r2SCAN meta-GGA run on 1212-type TlSr₂CaCu₂O₇ finished: volume per atom = 13 Å^3/atom
r2SCAN meta-GGA run on VW₇ (space group P4/mmm) finished: volume per atom = 16 Å^3/atom
r2SCAN meta-GGA run on Ti₄SiBi₂ (space group I4/mcm) finished: volume per atom = 20 Å^3/atom
r2SCAN meta-GGA run on CsNbWO₆ (space group Imma) finished: volume per atom = 16 Å^3/atom
r2SCAN meta-GGA run on YbZn₁₁ (space group I4₁/amd) finished: volume per atom = 15 Å^3/atom
r2SCAN meta-GGA run on YMgFe (space group C2/m) finished: volume per atom = 22 Å^3/atom
r2SCAN meta-GGA run on Zr6RuIr (space group I4/mmm) finished: volume per atom = 20 Å^3/atom
r2SCAN meta-GGA run on Ru₄IrGa₅ (space group P4/mmm) finished: volume per atom = 14 Å^3/atom
r2SCAN meta-GGA run on Ba₂SrO₃ (space group Immm) finished: volume per atom = 20 Å^3/atom
r2SCAN meta-GGA run on Zr₆CrAs₂ (space group P6̄2m) finished: volume per atom = 20 Å^3/atom
r²SCAN+rVV10 run on C₁₆H₁₀O₅ (space group Pc) finished: volume per atom = 10 Å^3/atom
r²SCAN+rVV10 run on Rb4Sc3UTe8 (space group R-3m) finished: volume per atom = 35 Å^3/atom